Formula	Symmetry	Method	Remark	Enthalpy of mixing ΔH_mix from the R3̄ end members BaCdS₂O₈ and BaCdSe₂O₈ [meV/atom]
Ba2Cd2Se3SO16	P1	DFT-HSE06	doubtful: it includes the strain energy of another functional's geometry	1.932